Simulation summary

compound, space group, experiment, functional, remark, highest polar longitudinal frequency [cm-1]
KCdCl3, Pnma, -, r²SCAN and r²SCAN+rVV10, -, 263
sodium tetrathiophosphate, I-43m, -, r2SCAN meta-GGA, -, 557
ZnIn2Te4, P-42m, -, r²SCAN and r²SCAN+rVV10, -, 196
CrTa3(PO4)6, R3, -, r²SCAN+U and HSE06, -, 1306
silver(II) trifluoromethanesulfonate, P-1, -, r²SCAN+rVV10 and HSE06, -, 1317
SrSc2S4, Pnma, -, r2SCAN meta-GGA, -, 397
Ag2InBS4, I-4, -, r2SCAN meta-GGA, -, 621
pyrochlore Pt2In2O7, -, -, r2SCAN meta-GGA, -, 723
Fe2SiS4, Pnma, -, r²SCAN and HSE06, -, 573
Sr3C3Te, P-6m2, -, r2SCAN meta-GGA, -, 1728
La2FeSbO7, Imma, -, r²SCAN+U and HSE06, -, 691
Sr3FeSbO7, I4mm, -, r²SCAN+U and HSE06, -, 803
strontium orthogermanate, P2_1/c, -, r2SCAN meta-GGA, -, 841
Ba3SrO4, Cmmm, -, r2SCAN meta-GGA, -, 423
CuCrF6, R-3, -, r²SCAN+U and HSE06, -, 604
NiNF, P-3m1, -, r²SCAN+rVV10 and HSE06, -, 511
Ba2TeSe5, Cm, -, r²SCAN and r²SCAN+rVV10, -, 226
Hg3BeTe4, I-42m, -, r²SCAN and r²SCAN+rVV10, -, 428
zinc-blende ZnO, -, "ZnO (wurtzite, P63mc): zone-centre LO phonon = 584 cm⁻¹ (single crystal, A1, Raman spectroscopy)", r2SCAN meta-GGA, -, 559
sodium tetrafluoroantimonate(III), P2_1/c, -, r²SCAN and r²SCAN+rVV10, -, 577
RbTlF4, Pbcm, -, r2SCAN meta-GGA, has imaginary modes, 533
SrCr2F6, C2/m, -, r²SCAN+U and HSE06, -, 565
ZnGaAsS, R3m, -, r2SCAN meta-GGA, -, 350
RbY(SeO3)Cl2, P-1, -, r2SCAN meta-GGA, -, 861